According to ωB97X-D3(BJ), gaseous Ti(allyl)Cl3 (name: (allyl)trichlorotitanium) has a smallest Cl-Ti-allyl angle of 103 degrees and a largest Cl-Ti-allyl angle of 122 degrees.